| formula | space group | case | functional | remark | result |
|---|---|---|---|---|---|
| ZrNb₂MoS₈ | P3m1, trigonal | neutral Mo(Nb) (site 2 of 2), 36 atoms per supercell | r2SCAN meta-GGA | - | near-Fermi-level density of states (DOS, window half-width ≈ 0.4 eV) 0.331 states/eV per atom; spin polarisation of the electronic states near the Fermi level -17.57 %; largest atomic spin magnetic moment 0.522 μ_B |
| SnGe₁₁ | P31m, trigonal | Si(Ge) (site 3 of 5), 1/66 substitution | DFT-LDA | - | calculated occupied-unoccupied gap 0.000 eV |
| TiAu₂ | I4/mmm, tetragonal | Cd(Au), 1/18 substitution | PET-OMat-S (machine-learned potential) | - | substitution energy E_sub 0.96 eV |
| SrCaZn₂Sn₂ | P3m1, trigonal | - | DFT (PBEsol) | - | cell volume per atom 24.3 Å^3/atom |
| Hf₆TiN₇ | R3̄, rhombohedral | neutral Nᵢ, 28 atoms per supercell | BEEF-vdW | - | near-Fermi-level density of states (DOS, window half-width ≈ 0.4 eV) 0.293 states/eV per atom |
| IrNiGe₂Si₂ | R3̄m, rhombohedral | As(Ge), 1/8 substitution | r2SCAN meta-GGA | - | near-Fermi-level density of states (DOS, window half-width ≈ 0.4 eV) 0.266 states/eV per atom |
| ZrNbNO₃ | P2₁, monoclinic | - | DFT (PBEsol) | - | speed of sound (shear waves, polycrystal) 4.118 km s⁻¹; elastic Debye temperature θD 612.5 K |
| YGe₂NbO₈ | I4̄m2, tetragonal | Sb(Ge) (site 1 of 2), 1/6 substitution | r2SCAN meta-GGA | doubtful: the run may have ended in a false, metastable or unconverged electronic or spin state | calculated largest spacing between adjacent energy levels near the Fermi level 1.795 eV |
| L12 TaRh₃(111) | - | 6.7 Å thick layer | r²SCAN+SOC | - | work function 5.04 eV |
| HfZrNi₃ | Cmc2₁, orthorhombic | - | PET-OMat-S (machine-learned potential) | - | Hill shear modulus 42.67 GPa; Young's modulus E in the Hill approximation 117.2 GPa; Γ-point frequency of the computational cell's topmost phonon branch 349.9 1/cm; alloy formation enthalpy from the Cmce parent compounds Zr₂Ni₃ and Hf₂Ni₃ 2.088 meV/atom; Poisson's ratio (Voigt–Reuss–Hill average) 0.373; vL (polycrystal) 4.650 km s⁻¹ |
| AgAl | P3̄, trigonal | neutral V(Al), 36 atoms per supercell | r2SCAN meta-GGA | - | average outward relaxation of the first-neighbor shell around the defect -0.051 Å; maximum displacement of a host atom from its unrelaxed position 0.156 Å |
| IrRhCuSi | F4̄3m, cubic | neutral V(Si), 32-atom cell, μi = μi(pure element) | SCAN+rVV10 | doubtful: it includes the strain energy of another functional's geometry | formation energy E_f 4.32 eV |